Calculated properties

1. Ba2La2ZnW2O12 [R-3], hole carriers: r²SCAN + spin-orbit coupling (remark: The holes are so heavy that they may hop rather than move in bands, which the calculation assumes) Seebeck coefficient α for a doping density of 1e+18/cm³ at 900 K 842 μV/K, Seebeck coefficient α for a doping density of 1e+19/cm³ at 900 K 644 μV/K, Seebeck coefficient α for a doping density of 1e+20/cm³ at 900 K 445 μV/K, Seebeck coefficient α for a doping density of 1e+21/cm³ at 900 K 245 μV/K
2. BaSr3Bi4O12 [P1], hole carriers: HSE06 + spin-orbit coupling Seebeck coefficient α for a doping density of 1e+18/cm³ at 600 K 697 μV/K, Seebeck coefficient α for a doping density of 1e+19/cm³ at 600 K 499 μV/K, Seebeck coefficient α for a doping density of 1e+20/cm³ at 600 K 303 μV/K, Seebeck coefficient α for a doping density of 1e+21/cm³ at 600 K 121 μV/K